Compound; System; Functional; Remark; ⁶⁷Zn NQCC (C_Q) [MHz]; Asymmetry parameter η of the electric field gradient tensor
InGaZnO4 in the amorphous state; "Zn atom (bonded to 4 O; 3.63 Å from the defect) at an O vacancy holding one H (charge -1; as H on metal; the missing O was bonded to 1 In, 1 Ga and 1 Zn; nearest metals Ga at 1.4 Å, In at 1.7 Å, Zn at 2.2 Å, Zn at 3.3 Å and In at 3.5 Å)"; r2SCAN; "such values missed their lab check; a learned potential made the glass; metals trap two of the electrons, and in HSE06 such forms are almost never as stable as charge +1"; -22.4; 0.36
amorphous In-Zn oxide (In:Zn = 1:3); "Zn atom (neighbours O at 1.93, 1.94 and 2.04 Å; H at 1.59 Å; nearest metal Zn at 2.64 Å; 1.59 Å from the defect) at an O vacancy holding two H (charge 0; as two H on metals; the missing O was bonded to 2 In and 2 Zn; nearest metals Zn at 1.9 Å, Zn at 2.3 Å, In at 2.4 Å, In at 2.6 Å and Zn at 2.7 Å)"; HSE06 on r2SCAN geometries; "such values missed their lab check; a learned potential made the glass; includes a lasting rearrangement of the glass"; 18.4; 0.82